Relaxed structures from a DFT study of these cases:
- dimethylbis(methylcyclopentadienyl)hafnium adsorbed on bare Co(0001)
- the reaction Hf(MeCp)2Me2 → Hf(MeCp)2Me* + Me* (Hf(MeCp)2Me2 = dimethylbis(methylcyclopentadienyl)hafnium) on bare Co(0001)
- the reaction Hf(MeCp)2Me2 → C14H19Hf* + H* (by C-H scission; Hf(MeCp)2Me2 = dimethylbis(methylcyclopentadienyl)hafnium) on bare Co(0001)
- the reaction Hf(MeCp)2Me2 → Hf(MeCp)Me2* + MeCp* (Hf(MeCp)2Me2 = dimethylbis(methylcyclopentadienyl)hafnium) on bare Co(0001)

They can include metastable forms and reference structures, such as a clean host or a free molecule. Learned potentials proposed many of the starting structures, and made any amorphous part.

A slab (C14Co112H20Hf, net moment 200.3 μB), relaxed in r2SCAN+rVV10 with the first 56 atoms held:
147
Lattice="13.0347 0 0 -6.5174 11.2884 0 0 0 27.5" pbc="T T F"
Co 3.724 0.538 6
Co 10.242 0.538 6
Co -0.466 1.344 6
Co 6.052 1.344 6
Co 1.862 2.15 6
Co 8.38 2.15 6
Co 4.19 2.956 6
Co 10.707 2.956 6
Co 0 3.763 6
Co 6.517 3.763 6
Co 2.328 4.569 6
Co 8.845 4.569 6
Co -1.862 5.375 6
Co 4.655 5.375 6
Co 0.466 6.182 6
Co 6.983 6.182 6
Co -3.724 6.988 6
Co 2.793 6.988 6
Co -1.397 7.794 6
Co 5.121 7.794 6
Co 0.931 8.601 6
Co 7.448 8.601 6
Co -3.259 9.407 6
Co 3.259 9.407 6
Co -0.931 10.213 6
Co 5.586 10.213 6
Co -5.121 11.02 6
Co 1.397 11.02 6
Co 5.121 0.269 8.001
Co 11.638 0.269 8.001
Co 0.931 1.075 8.001
Co 7.448 1.075 8.001
Co 3.259 1.881 8.001
Co 9.776 1.881 8.001
Co -0.931 2.688 8.001
Co 5.586 2.688 8.001
Co 1.397 3.494 8.001
Co 7.914 3.494 8.001
Co 3.724 4.3 8.001
Co 10.242 4.3 8.001
Co -0.466 5.107 8.001
Co 6.052 5.107 8.001
Co 1.862 5.913 8.001
Co 8.38 5.913 8.001
Co -2.328 6.719 8.001
Co 4.19 6.719 8.001
Co 0 7.526 8.001
Co 6.517 7.526 8.001
Co -4.19 8.332 8.001
Co 2.328 8.332 8.001
Co -1.862 9.138 8.001
Co 4.655 9.138 8.001
Co 0.466 9.945 8.001
Co 6.983 9.945 8.001
Co -3.724 10.751 8.001
Co 2.793 10.751 8.001
Co 3.722 0.535 10.066
Co 10.238 0.535 10.067
Co -0.468 1.343 10.065
Co 6.05 1.342 10.062
Co 1.859 2.148 10.064
Co 8.377 2.147 10.057
Co 4.185 2.953 10.063
Co 10.704 2.954 10.062
Co -0.002 3.761 10.065
Co 6.512 3.768 10.071
Co 2.326 4.568 10.062
Co 8.842 4.574 10.067
Co -1.861 5.374 10.063
Co 4.66 5.371 10.071
Co 0.463 6.181 10.067
Co 6.98 6.179 10.084
Co -3.731 6.982 10.069
Co 2.789 6.987 10.057
Co -1.399 7.794 10.062
Co 5.124 7.793 10.064
Co 0.927 8.599 10.067
Co 7.442 8.595 10.067
Co -3.26 9.406 10.059
Co 3.254 9.405 10.061
Co -0.933 10.213 10.066
Co 5.583 10.215 10.062
Co -5.122 11.018 10.062
Co 1.394 11.017 10.066
Co 5.119 0.268 11.991
Co 11.637 0.267 11.993
Co 0.929 1.075 11.99
Co 7.443 1.07 11.99
Co 3.256 1.882 11.99
Co 9.779 1.878 11.991
Co -0.933 2.685 11.991
Co 5.584 2.688 11.986
Co 1.394 3.493 11.991
Co 7.921 3.467 11.97
Co 3.724 4.299 11.987
Co 10.241 4.298 11.984
Co -0.468 5.104 11.992
Co 6.044 5.098 12.047
Co 1.857 5.907 11.991
Co 8.388 5.906 12.033
Co -2.33 6.716 11.986
Co 4.161 6.723 11.968
Co -0.002 7.523 11.992
Co 6.508 7.535 12.027
Co 2.324 8.335 11.991
Co -4.175 8.352 11.974
Co -1.858 9.135 11.991
Co 4.652 9.138 11.98
Co 0.464 9.943 11.994
Co 6.979 9.944 11.984
Co 2.791 10.75 11.993
Co -3.729 10.756 11.992
C 6.996 6.214 13.737
H 6.639 7.25 13.944
H 6.285 5.393 14.02
H 8.069 6.023 13.968
H 8.643 3.949 14.779
H 5.827 3.187 14.87
H 4.105 6.481 14.867
H 5.322 8.863 15.055
H -3.64 7.619 15.423
H -4.909 8.838 15.48
C 8.351 4.248 15.78
C 4.592 6.877 15.753
H 6.488 1.902 15.854
C 6.112 2.927 15.895
C 5.236 8.133 15.852
C -4.508 7.961 16.001
Hf 7.006 6.334 16.142
C 7.157 3.844 16.442
H -2.987 5.532 16.424
H 5.211 2.932 16.51
C 9.099 5.071 16.649
C 4.713 6.227 16.998
H -4.121 8.307 16.966
H 6.902 10.08 16.975
H 4.319 5.252 17.245
C 5.739 8.287 17.166
C 7.187 4.43 17.73
C 6.36 9.517 17.734
C 8.369 5.202 17.855
C 5.438 7.091 17.868
H 5.579 10.17 18.134
H 6.422 4.315 18.484
H 7.048 9.284 18.547
H 8.667 5.778 18.719
H 5.678 6.896 18.903

A slab (C14Co112H20Hf, net moment 199.7 μB), relaxed in r2SCAN+rVV10 with the first 56 atoms held:
147
Lattice="13.0347 0 0 -6.5174 11.2884 0 0 0 27.5" pbc="T T F"
Co 3.724 0.538 6
Co 10.242 0.538 6
Co -0.466 1.344 6
Co 6.052 1.344 6
Co 1.862 2.15 6
Co 8.38 2.15 6
Co 4.19 2.956 6
Co 10.707 2.956 6
Co 0 3.763 6
Co 6.517 3.763 6
Co 2.328 4.569 6
Co 8.845 4.569 6
Co -1.862 5.375 6
Co 4.655 5.375 6
Co 0.466 6.182 6
Co 6.983 6.182 6
Co -3.724 6.988 6
Co 2.793 6.988 6
Co -1.397 7.794 6
Co 5.121 7.794 6
Co 0.931 8.601 6
Co 7.448 8.601 6
Co -3.259 9.407 6
Co 3.259 9.407 6
Co -0.931 10.213 6
Co 5.586 10.213 6
Co -5.121 11.02 6
Co 1.397 11.02 6
Co 5.121 0.269 8.001
Co 11.638 0.269 8.001
Co 0.931 1.075 8.001
Co 7.448 1.075 8.001
Co 3.259 1.881 8.001
Co 9.776 1.881 8.001
Co -0.931 2.688 8.001
Co 5.586 2.688 8.001
Co 1.397 3.494 8.001
Co 7.914 3.494 8.001
Co 3.724 4.3 8.001
Co 10.242 4.3 8.001
Co -0.466 5.107 8.001
Co 6.052 5.107 8.001
Co 1.862 5.913 8.001
Co 8.38 5.913 8.001
Co -2.328 6.719 8.001
Co 4.19 6.719 8.001
Co 0 7.526 8.001
Co 6.517 7.526 8.001
Co -4.19 8.332 8.001
Co 2.328 8.332 8.001
Co -1.862 9.138 8.001
Co 4.655 9.138 8.001
Co 0.466 9.945 8.001
Co 6.983 9.945 8.001
Co -3.724 10.751 8.001
Co 2.793 10.751 8.001
Co 6.05 1.344 10.045
Co -0.005 3.762 10.046
Co 4.653 5.366 10.045
Co 0.465 6.175 10.05
Co 0.936 8.598 10.045
Co -0.937 10.203 10.045
Co 1.396 11.022 10.043
Co 3.712 0.534 10.107
Co 10.247 0.538 10.056
Co -0.462 1.34 10.06
Co 1.868 2.143 10.079
Co 8.38 2.153 10.056
Co 4.178 2.94 10.07
Co 10.702 2.959 10.053
Co 6.517 3.76 10.053
Co 2.329 4.568 10.053
Co 8.844 4.573 10.054
Co -1.87 5.384 10.062
Co 6.978 6.182 10.05
Co -3.73 7.005 10.078
Co 2.793 6.985 10.054
Co -1.403 7.792 10.069
Co 5.128 7.796 10.064
Co 7.47 8.604 10.115
Co -3.272 9.432 10.109
Co 3.268 9.403 10.059
Co 5.588 10.21 10.078
Co -5.119 10.997 10.12
Co 5.165 0.257 11.949
Co 11.627 0.3 12.003
Co 0.911 1.093 11.994
Co 7.458 1.083 11.969
Co 9.77 1.886 11.978
Co -0.949 2.714 11.965
Co 5.596 2.691 11.971
Co 1.385 3.521 11.959
Co 7.912 3.497 11.985
Co 3.722 4.297 11.978
Co 10.233 4.3 11.981
Co -0.471 5.112 11.978
Co 6.037 5.091 11.965
Co 1.865 5.909 11.98
Co 8.359 5.901 11.961
Co -2.334 6.703 12.012
Co 4.179 6.704 11.962
Co 0.034 7.51 11.956
Co 6.532 7.492 12.007
Co 2.329 8.323 11.978
Co -1.845 9.14 11.996
Co 4.629 9.105 12.014
Co 0.481 9.93 11.96
Co 2.765 10.754 11.954
Co 3.268 1.878 12.075
Co -4.133 8.352 12.139
Co 6.92 9.906 12.101
Co -3.756 10.813 12.162
C 5.593 10.221 13.682
C -2.822 8.213 13.752
H -1.848 8.802 13.772
H 5.172 11.269 13.816
H 3.33 1.977 13.88
H 4.704 9.553 13.851
H -2.506 7.168 13.995
C 2.873 0.976 14.131
H -0.929 11 14.11
H 0.718 1.585 14.264
H 5.703 6.807 14.375
Hf -5.132 9.157 14.399
C 1.514 0.922 14.597
H 8.261 6.036 14.614
H 6.021 10.182 14.712
H -3.123 8.539 14.785
C 3.624 0.075 14.966
C 6.427 7.222 15.068
C -1.417 11.262 15.063
C 7.774 6.8 15.206
H 5.525 0.936 15.364
H 4.079 8.562 15.625
C 1.418 0 15.651
H -1.117 10.508 15.793
C -3.785 10.748 15.863
C 6.146 8.183 16.074
C 8.341 7.529 16.273
H -5.937 11.203 16.329
C 4.8 8.725 16.426
H -3.683 7.433 16.642
H 4.82 9.791 16.663
H -3.468 10.161 16.714
C 7.345 8.393 16.792
H 4.423 8.205 17.311
H 7.466 9.071 17.626

A slab (C14Co112H20Hf, net moment 200.2 μB), relaxed in r2SCAN+rVV10 with the first 56 atoms held:
147
Lattice="13.0347 0 0 -6.5174 11.2884 0 0 0 27.5" pbc="T T F"
Co 3.724 0.538 6
Co 10.242 0.538 6
Co -0.466 1.344 6
Co 6.052 1.344 6
Co 1.862 2.15 6
Co 8.38 2.15 6
Co 4.19 2.956 6
Co 10.707 2.956 6
Co 0 3.763 6
Co 6.517 3.763 6
Co 2.328 4.569 6
Co 8.845 4.569 6
Co -1.862 5.375 6
Co 4.655 5.375 6
Co 0.466 6.182 6
Co 6.983 6.182 6
Co -3.724 6.988 6
Co 2.793 6.988 6
Co -1.397 7.794 6
Co 5.121 7.794 6
Co 0.931 8.601 6
Co 7.448 8.601 6
Co -3.259 9.407 6
Co 3.259 9.407 6
Co -0.931 10.213 6
Co 5.586 10.213 6
Co -5.121 11.02 6
Co 1.397 11.02 6
Co 5.121 0.269 8.001
Co 11.638 0.269 8.001
Co 0.931 1.075 8.001
Co 7.448 1.075 8.001
Co 3.259 1.881 8.001
Co 9.776 1.881 8.001
Co -0.931 2.688 8.001
Co 5.586 2.688 8.001
Co 1.397 3.494 8.001
Co 7.914 3.494 8.001
Co 3.724 4.3 8.001
Co 10.242 4.3 8.001
Co -0.466 5.107 8.001
Co 6.052 5.107 8.001
Co 1.862 5.913 8.001
Co 8.38 5.913 8.001
Co -2.328 6.719 8.001
Co 4.19 6.719 8.001
Co 0 7.526 8.001
Co 6.517 7.526 8.001
Co -4.19 8.332 8.001
Co 2.328 8.332 8.001
Co -1.862 9.138 8.001
Co 4.655 9.138 8.001
Co 0.466 9.945 8.001
Co 6.983 9.945 8.001
Co -3.724 10.751 8.001
Co 2.793 10.751 8.001
Co 3.252 9.408 10.05
Co 3.721 0.536 10.053
Co 10.235 0.536 10.053
Co 6.05 1.345 10.064
Co -0.47 1.35 10.053
Co 1.862 2.15 10.055
Co 8.376 2.148 10.064
Co 4.189 2.956 10.065
Co 10.703 2.954 10.065
Co -0.001 3.763 10.063
Co 6.516 3.763 10.062
Co 2.326 4.568 10.064
Co 8.845 4.565 10.051
Co -1.864 5.371 10.054
Co 4.651 5.37 10.064
Co 0.465 6.179 10.063
Co 6.976 6.189 10.067
Co -3.731 7.001 10.072
Co 2.791 6.989 10.059
Co -1.391 7.793 10.054
Co 5.129 7.79 10.065
Co 0.929 8.601 10.064
Co 7.455 8.609 10.124
Co -3.269 9.395 10.082
Co -0.934 10.215 10.057
Co 5.599 10.21 10.071
Co -5.133 11.009 10.081
Co 1.391 11.02 10.065
Co 5.125 0.27 11.986
Co 11.625 0.28 11.962
Co 0.927 1.091 11.97
Co 7.446 1.075 11.992
Co 3.258 1.889 11.984
Co 9.771 1.882 11.99
Co -0.934 2.69 11.987
Co 5.583 2.685 11.993
Co 1.397 3.498 11.988
Co 7.909 3.486 11.988
Co 3.722 4.301 11.994
Co 10.245 4.298 11.989
Co -0.462 5.102 11.988
Co 6.046 5.098 11.986
Co 1.86 5.911 11.989
Co 8.388 5.879 11.953
Co -2.317 6.709 11.963
Co 4.18 6.715 11.981
Co 0.003 7.522 11.987
Co 6.504 7.512 12.039
Co 2.319 8.328 11.988
Co -1.849 9.136 11.973
Co 4.618 9.142 11.95
Co 0.467 9.946 11.99
Co -3.707 10.769 11.968
Co 2.788 10.756 11.988
Co -4.167 8.321 12.096
Co 6.962 9.967 12.093
H 6.631 7.617 13.901
C 7.349 8.479 13.928
H -3.784 7.361 14.406
C -4.312 8.301 14.379
C 6.948 9.808 14.389
H 5.941 10.202 14.38
H 1.854 1.202 14.733
H 5.498 5.51 14.893
H 4.471 8.122 14.888
C -3.913 9.493 15.037
C -4.975 10.416 15.043
H -2.936 9.666 15.465
C 1.582 0.522 15.554
H 0.61 0.844 15.93
H 8.208 5.779 15.909
C 4.806 8.047 15.917
H 4.232 5.038 16.011
C 5.228 5.487 15.954
H 2.326 0.636 16.342
H 5.926 4.828 16.47
Hf 7.22 8.414 16.451
C 5.215 6.853 16.557
C 8.36 6.513 16.71
H -3.604 6.751 16.719
H 4.631 10.147 16.655
C 4.888 9.115 16.847
H 8.127 6.011 17.652
C 5.553 7.197 17.891
H -3.806 9.7 17.936
C 5.337 8.58 18.077
C -4.872 9.539 18.124
H -5.322 10.52 18.311
H 5.921 6.506 18.636
H 5.507 9.134 18.985
H -4.96 8.968 19.055

A slab (C14Co112H20Hf, net moment 199.9 μB), relaxed in r2SCAN+rVV10 with the first 56 atoms held:
147
Lattice="13.0347 0 0 -6.5174 11.2884 0 0 0 27.5" pbc="T T F"
Co 3.724 0.538 6
Co 10.242 0.538 6
Co -0.466 1.344 6
Co 6.052 1.344 6
Co 1.862 2.15 6
Co 8.38 2.15 6
Co 4.19 2.956 6
Co 10.707 2.956 6
Co 0 3.763 6
Co 6.517 3.763 6
Co 2.328 4.569 6
Co 8.845 4.569 6
Co -1.862 5.375 6
Co 4.655 5.375 6
Co 0.466 6.182 6
Co 6.983 6.182 6
Co -3.724 6.988 6
Co 2.793 6.988 6
Co -1.397 7.794 6
Co 5.121 7.794 6
Co 0.931 8.601 6
Co 7.448 8.601 6
Co -3.259 9.407 6
Co 3.259 9.407 6
Co -0.931 10.213 6
Co 5.586 10.213 6
Co -5.121 11.02 6
Co 1.397 11.02 6
Co 5.121 0.269 8.001
Co 11.638 0.269 8.001
Co 0.931 1.075 8.001
Co 7.448 1.075 8.001
Co 3.259 1.881 8.001
Co 9.776 1.881 8.001
Co -0.931 2.688 8.001
Co 5.586 2.688 8.001
Co 1.397 3.494 8.001
Co 7.914 3.494 8.001
Co 3.724 4.3 8.001
Co 10.242 4.3 8.001
Co -0.466 5.107 8.001
Co 6.052 5.107 8.001
Co 1.862 5.913 8.001
Co 8.38 5.913 8.001
Co -2.328 6.719 8.001
Co 4.19 6.719 8.001
Co 0 7.526 8.001
Co 6.517 7.526 8.001
Co -4.19 8.332 8.001
Co 2.328 8.332 8.001
Co -1.862 9.138 8.001
Co 4.655 9.138 8.001
Co 0.466 9.945 8.001
Co 6.983 9.945 8.001
Co -3.724 10.751 8.001
Co 2.793 10.751 8.001
Co 1.855 2.15 10.043
Co 8.845 4.568 10.049
Co 4.649 5.37 10.042
Co 6.977 6.189 10.05
Co 3.713 0.527 10.055
Co 10.251 0.534 10.066
Co -0.476 1.344 10.058
Co 6.052 1.341 10.052
Co 8.379 2.145 10.06
Co 4.192 2.956 10.051
Co 10.703 2.959 10.056
Co -0.003 3.764 10.055
Co 6.52 3.755 10.053
Co 2.326 4.565 10.06
Co -1.871 5.387 10.064
Co 0.465 6.177 10.051
Co -3.73 7.005 10.089
Co 2.79 6.987 10.054
Co -1.4 7.794 10.084
Co 5.131 7.801 10.069
Co 0.935 8.603 10.051
Co 7.464 8.607 10.132
Co -3.269 9.408 10.114
Co 3.272 9.404 10.063
Co -0.938 10.201 10.057
Co 5.595 10.211 10.104
Co -5.134 10.996 10.09
Co 1.396 11.02 10.052
Co 3.266 1.9 11.948
Co 6.038 5.079 11.945
Co 8.361 5.885 11.947
Co 5.13 0.274 11.952
Co 11.645 0.304 12.027
Co 0.932 1.101 11.953
Co 7.447 1.075 11.987
Co 9.769 1.88 11.98
Co -0.938 2.708 11.978
Co 5.584 2.681 11.985
Co 1.395 3.5 11.983
Co 7.911 3.489 11.982
Co 3.722 4.3 11.982
Co 10.239 4.292 11.979
Co -0.469 5.109 11.98
Co 1.862 5.905 11.983
Co -2.34 6.705 12.029
Co 4.173 6.706 11.954
Co 0.04 7.513 11.962
Co 6.536 7.494 12.025
Co 2.329 8.331 11.979
Co -1.842 9.144 12.03
Co 4.643 9.116 12.021
Co 0.466 9.942 11.978
Co -3.751 10.789 12.021
Co 2.772 10.754 11.964
Co -4.148 8.348 12.166
Co 6.96 9.923 12.162
C -2.84 8.098 13.748
H -1.913 8.742 13.825
H 4.715 9.556 13.829
C 5.651 10.18 13.759
H -2.455 7.043 13.889
H 5.288 11.24 13.897
H 3.465 0.411 13.996
H 5.89 6.535 13.971
H 0.903 1.017 14.528
H 8.458 5.995 14.54
Hf -5.12 9.151 14.625
C 2.865 0.007 14.811
C 6.474 6.97 14.782
H -3.151 8.228 14.816
H 5.955 10.047 14.83
H 3.939 8.009 15.044
C 1.53 0.353 15.109
C 7.81 6.652 15.106
H -1.142 10.205 15.128
C 5.935 7.79 15.807
C -3.148 10.47 15.851
C 4.496 8.15 15.972
C -1.721 10.078 16.044
C 8.129 7.321 16.309
H 4.35 9.177 16.315
C -5.341 10.987 16.311
H -1.606 9.047 16.389
H 4.047 7.49 16.72
C 6.967 8.018 16.737
H -3.968 7.261 16.841
C -4.201 10.276 16.766
H -1.273 10.726 16.802
H -6.288 11.068 16.824
H 6.867 8.589 17.647
H -4.129 9.707 17.681

A slab (C14Co112H20Hf, net moment 200.2 μB), relaxed in r2SCAN+rVV10 with the first 56 atoms held:
147
Lattice="13.0347 0 0 -6.5174 11.2884 0 0 0 27.5" pbc="T T F"
Co 3.724 0.538 6
Co 10.242 0.538 6
Co -0.466 1.344 6
Co 6.052 1.344 6
Co 1.862 2.15 6
Co 8.38 2.15 6
Co 4.19 2.956 6
Co 10.707 2.956 6
Co 0 3.763 6
Co 6.517 3.763 6
Co 2.328 4.569 6
Co 8.845 4.569 6
Co -1.862 5.375 6
Co 4.655 5.375 6
Co 0.466 6.182 6
Co 6.983 6.182 6
Co -3.724 6.988 6
Co 2.793 6.988 6
Co -1.397 7.794 6
Co 5.121 7.794 6
Co 0.931 8.601 6
Co 7.448 8.601 6
Co -3.259 9.407 6
Co 3.259 9.407 6
Co -0.931 10.213 6
Co 5.586 10.213 6
Co -5.121 11.02 6
Co 1.397 11.02 6
Co 5.121 0.269 8.001
Co 11.638 0.269 8.001
Co 0.931 1.075 8.001
Co 7.448 1.075 8.001
Co 3.259 1.881 8.001
Co 9.776 1.881 8.001
Co -0.931 2.688 8.001
Co 5.586 2.688 8.001
Co 1.397 3.494 8.001
Co 7.914 3.494 8.001
Co 3.724 4.3 8.001
Co 10.242 4.3 8.001
Co -0.466 5.107 8.001
Co 6.052 5.107 8.001
Co 1.862 5.913 8.001
Co 8.38 5.913 8.001
Co -2.328 6.719 8.001
Co 4.19 6.719 8.001
Co 0 7.526 8.001
Co 6.517 7.526 8.001
Co -4.19 8.332 8.001
Co 2.328 8.332 8.001
Co -1.862 9.138 8.001
Co 4.655 9.138 8.001
Co 0.466 9.945 8.001
Co 6.983 9.945 8.001
Co -3.724 10.751 8.001
Co 2.793 10.751 8.001
Co 0.464 6.187 10.048
Co 5.582 10.206 10.049
Co 3.723 0.536 10.055
Co 10.233 0.538 10.053
Co -0.462 1.341 10.093
Co 6.052 1.343 10.063
Co 1.849 2.152 10.112
Co 8.377 2.15 10.063
Co 4.189 2.955 10.055
Co 10.717 2.953 10.066
Co 0.002 3.761 10.089
Co 6.517 3.763 10.063
Co 2.316 4.555 10.068
Co 8.842 4.568 10.061
Co -1.872 5.377 10.051
Co 4.653 5.375 10.058
Co 6.981 6.179 10.064
Co -3.73 6.988 10.065
Co 2.795 6.988 10.056
Co -1.401 7.795 10.064
Co 5.119 7.79 10.065
Co 0.93 8.602 10.063
Co 7.447 8.597 10.055
Co -3.263 9.405 10.06
Co 3.255 9.405 10.064
Co -0.934 10.21 10.061
Co -5.128 11.035 10.07
Co 1.391 11.019 10.062
Co 11.601 0.231 11.959
Co 5.13 0.262 11.984
Co 7.448 1.074 11.992
Co 3.298 1.871 11.977
Co 9.772 1.881 11.984
Co -0.934 2.686 12.033
Co 5.598 2.69 11.984
Co 7.918 3.494 11.99
Co 3.729 4.304 11.97
Co 10.237 4.302 11.982
Co 6.055 5.105 11.99
Co -0.49 5.155 11.953
Co 1.864 5.926 11.964
Co 8.376 5.913 11.991
Co -2.339 6.727 11.988
Co 4.187 6.712 11.991
Co -0.003 7.535 11.987
Co 6.514 7.519 11.989
Co -4.195 8.334 11.99
Co 2.325 8.334 11.991
Co -1.863 9.138 11.991
Co 4.651 9.127 11.988
Co 0.463 9.944 11.99
Co 6.979 9.931 11.963
Co -3.723 10.744 11.974
Co 2.781 10.746 11.987
Co 0.932 1.058 12.085
Co 1.398 3.515 12.076
C 0.302 2.455 13.898
H -0.811 2.636 13.881
H 0.308 0.248 14.385
C 0.845 1.183 14.365
C 1.235 3.479 14.365
H 1.057 4.545 14.351
H 4.205 3.752 14.759
H -1.354 4.92 14.936
C 2.063 1.455 15.042
C 2.31 2.84 15.048
H 9.7 3.004 14.982
H 2.707 0.707 15.481
H 11.193 0.624 15.575
C 3.513 3.531 15.584
C -1.238 4.572 15.957
C 9.635 3.151 16.064
H 3.258 4.483 16.053
H 8.814 3.852 16.24
H 4.039 2.908 16.307
Hf 0.127 2.532 16.408
C 11.831 0.739 16.46
H 9.369 2.199 16.523
H 5.948 11.133 16.506
C -2.13 3.701 16.623
H 0.624 5.601 16.639
C -0.197 4.932 16.854
H 11.174 0.72 17.333
H 1.946 1.011 17.902
C -1.622 3.514 17.935
C 1.448 1.965 18.108
C -0.448 4.285 18.085
H 2.233 2.698 18.325
H 10.975 2.875 18.688
H 0.868 1.841 19.028
H 0.165 4.344 18.97

A slab (C14Co112H20Hf, net moment 199.9 μB), relaxed in r2SCAN+rVV10 with the first 56 atoms held:
147
Lattice="13.0347 0 0 -6.5174 11.2884 0 0 0 27.5" pbc="T T F"
Co 3.724 0.538 6
Co 10.242 0.538 6
Co -0.466 1.344 6
Co 6.052 1.344 6
Co 1.862 2.15 6
Co 8.38 2.15 6
Co 4.19 2.956 6
Co 10.707 2.956 6
Co 0 3.763 6
Co 6.517 3.763 6
Co 2.328 4.569 6
Co 8.845 4.569 6
Co -1.862 5.375 6
Co 4.655 5.375 6
Co 0.466 6.182 6
Co 6.983 6.182 6
Co -3.724 6.988 6
Co 2.793 6.988 6
Co -1.397 7.794 6
Co 5.121 7.794 6
Co 0.931 8.601 6
Co 7.448 8.601 6
Co -3.259 9.407 6
Co 3.259 9.407 6
Co -0.931 10.213 6
Co 5.586 10.213 6
Co -5.121 11.02 6
Co 1.397 11.02 6
Co 5.121 0.269 8.001
Co 11.638 0.269 8.001
Co 0.931 1.075 8.001
Co 7.448 1.075 8.001
Co 3.259 1.881 8.001
Co 9.776 1.881 8.001
Co -0.931 2.688 8.001
Co 5.586 2.688 8.001
Co 1.397 3.494 8.001
Co 7.914 3.494 8.001
Co 3.724 4.3 8.001
Co 10.242 4.3 8.001
Co -0.466 5.107 8.001
Co 6.052 5.107 8.001
Co 1.862 5.913 8.001
Co 8.38 5.913 8.001
Co -2.328 6.719 8.001
Co 4.19 6.719 8.001
Co 0 7.526 8.001
Co 6.517 7.526 8.001
Co -4.19 8.332 8.001
Co 2.328 8.332 8.001
Co -1.862 9.138 8.001
Co 4.655 9.138 8.001
Co 0.466 9.945 8.001
Co 6.983 9.945 8.001
Co -3.724 10.751 8.001
Co 2.793 10.751 8.001
Co 6.053 1.343 10.05
Co 4.188 2.952 10.044
Co -0.005 3.761 10.049
Co 5.088 7.798 10.001
Co 7.441 8.639 10.049
Co -0.916 10.214 10.048
Co 3.711 0.523 10.071
Co 10.246 0.534 10.082
Co -0.465 1.327 10.08
Co 1.847 2.133 10.062
Co 8.391 2.153 10.064
Co 10.699 2.949 10.06
Co 6.512 3.754 10.051
Co 2.327 4.564 10.055
Co 8.834 4.587 10.086
Co -1.861 5.384 10.071
Co 4.662 5.378 10.051
Co 0.47 6.178 10.062
Co 7.019 6.165 10.054
Co -3.737 6.968 10.09
Co 2.787 6.983 10.061
Co -1.407 7.78 10.064
Co 0.929 8.597 10.052
Co -3.247 9.424 10.052
Co 3.254 9.422 10.072
Co 5.609 10.213 10.117
Co -5.126 10.998 10.141
Co 1.411 11.021 10.074
Co 3.276 1.91 11.946
Co 6.471 7.532 11.871
Co -4.178 8.353 11.924
Co 5.133 0.267 11.967
Co 11.616 0.261 12.041
Co 0.915 1.076 12.044
Co 7.42 1.085 11.968
Co 9.763 1.894 12.049
Co -0.912 2.712 11.96
Co 5.594 2.706 11.98
Co 1.405 3.499 11.973
Co 7.913 3.507 11.972
Co 3.732 4.306 11.963
Co 10.241 4.283 11.954
Co -0.458 5.107 11.98
Co 6.082 5.121 11.988
Co 1.869 5.911 11.986
Co 4.202 6.71 11.978
Co 0 7.517 11.984
Co 2.32 8.325 11.974
Co -1.844 9.133 11.955
Co 4.666 9.1 11.974
Co 0.475 9.937 11.975
Co -2.34 6.709 12.064
Co 2.784 10.736 12.055
Co -3.684 10.75 12.09
Co 8.381 5.955 12.246
Co 6.987 9.885 12.293
C 10.224 0.548 13.683
H 0.948 0.932 13.943
C -5.072 11.221 13.856
H -2.585 6.506 13.976
H 11.226 0.363 14.116
H 9.889 1.52 14.096
C 9.362 6.236 14.065
H 3.032 11.074 14.116
H 3.519 0.723 14.235
Hf 7.207 7.505 14.182
C -3.645 11.14 14.16
H 4.406 5.914 14.318
H 9.368 5.255 14.548
C -5.727 10.085 14.545
H 3.688 8.666 14.591
H -1.606 8.877 14.689
H -3.895 6.955 14.905
C -3.415 9.981 14.944
C 5.165 6.274 15.002
H 6.33 10.226 14.992
H 6.593 4.566 15.07
C -4.652 9.387 15.234
C 6.305 5.545 15.425
C -2.093 9.522 15.436
C 4.041 8.533 15.619
H -1.418 10.364 15.599
C 5.127 7.512 15.694
H 4.368 9.501 16.004
H -4.77 8.774 16.12
H 3.181 8.215 16.215
C 6.981 6.332 16.387
H -2.185 8.946 16.359
C 6.251 7.536 16.552
H 7.885 6.057 16.912
H 6.491 8.343 17.23
